Calculated properties

* Co (P63/mmc), close-packed steps (A and B in turn) on the (0001) surface, unreconstructed, one layer high, from the vicinal (01-18) surface with terraces 8.5 Å wide, with two sorts of step in turn, for the Co atom with 11 neighbours within 2.92 Å: PBEsol outward displacement from the bulk position normal to the vicinal surface 0.04 Å, average change from bulk in the lengths of bonds to neighboring atoms -0.4 %, mean energy of the filled d states (EF set to zero) -2.17 eV, local magnetic moment 1.58 μB